At the B2GP-PLYP-D3(BJ)//ωB97X-D3(BJ) level, the gas-phase dissociation Mo(Me-amd) → Mo + Me-amd (Me-amd: N,N'-dimethylacetamidinato) (remark: not checked against measurements) shows a bond dissociation energy at 0 K of 2.90 eV.

According to r2SCAN-D4//ωB97X-D3(BJ), the gas-phase dissociation MoMeF → MoMe + F (remark: not checked against measurements) has a bond dissociation energy at 0 K of 5.19 eV.

At the B2GP-PLYP-D3(BJ)//ωB97X-D3(BJ) level, the reaction Mn(CO)2(g) → Mn(CO)(g) + CO(g) (remark: not checked against measurements; spin-contaminated; a ligand is only loosely held, with no true bond) shows a bond dissociation energy at 0 K of 0.52 eV.

At the r2SCAN-D4//ωB97X-D3(BJ) level, F atom loss from gaseous CF3CH2CHF2 to form CF3CH2CHF (parent molecule: 1,1,1,3,3-pentafluoropropane) (remark: not checked against measurements) shows a bond dissociation energy at 0 K of 4.92 eV.

At the ωB97M-V//ωB97X-D3(BJ) level, the gas-phase dissociation TiCl3(SMe) → TiCl3 + SMe (remark: not checked against measurements; unsure, as CCSD(T) disagrees) shows a bond dissociation energy at 0 K of 2.42 eV.

At the ωB97M-V//ωB97X-D3(BJ) level, the gas-phase dissociation S(OH)(OiPr) → S(OH) + OiPr (remark: not checked against measurements) shows a bond dissociation energy at 0 K of 2.82 eV.

According to r2SCAN-D4//ωB97X-D3(BJ), the reaction SnCl2(OH)(g) → SnCl2(g) + OH(g) (remark: not checked against measurements) has a bond dissociation energy at 0 K of 1.94 eV.

At the PBE0-D3(BJ)//ωB97X-D3(BJ) level, the gas-phase dissociation ZnMe(OtBu) → ZnMe + OtBu (remark: not checked against measurements) shows a bond dissociation energy at 0 K of 3.65 eV.

According to PBE0-D3(BJ)//ωB97X-D3(BJ), the gas-phase dissociation SiCpMe → SiMe + Cp (remark: not checked against measurements) has a bond dissociation energy at 0 K of 3.03 eV.

According to r2SCAN-D4//ωB97X-D3(BJ), the reaction TiF4(C2H4)(g) → TiF4(g) + C2H4(g) (remark: not checked against measurements) has a bond dissociation energy at 0 K of 0.17 eV.

At the B2GP-PLYP-D3(BJ)//ωB97X-D3(BJ) level, the gas-phase dissociation SiH(OEt) → Si(OEt) + H (remark: not checked against measurements) shows a bond dissociation energy at 0 K of 3.08 eV.

At the B2GP-PLYP-D3(BJ)//ωB97X-D3(BJ) level, the gas-phase dissociation CH2=CHCN → C2H3 + CN (parent molecule: acrylonitrile) (remark: not checked against measurements) shows a bond dissociation energy at 0 K of 5.83 eV.